DFT results

compound	method	remark	result
NiZn on 4H-SiC(0001)	r²SCAN with HSE06 band edges	this method failed its lab check	electron barrier 1.34 eV; hole barrier 1.79 eV
largely disordered NbTl/a-Al₂O₃ gate stack, with 2 O/nm² at the interface	r2SCAN meta-GGA	a learned potential made the glass	work function of the parted electrode 4.230 eV; unrelaxed work of separation 1.739 J/m²
FePt(101) (P4/mmm) on CaGe₂O₅(010) (P-1)	r²SCAN+rVV10 with HSE06 band edges	this method failed a lab check: a barrier's change between two metals on one substrate	electron barrier 1.02 eV; hole barrier 3.65 eV
Si(100)–Ti₃AlC₂ interface	r²SCAN with HSE06 band edges	this method failed its lab check	electron barrier 0.25 eV; hole barrier 0.87 eV